First-principles data

MnCdS2 in Cm (under biaxial strain of -0.5% in the (100) plane) was studied in PBEsol, where its net moment equals 0.0 μB/atom.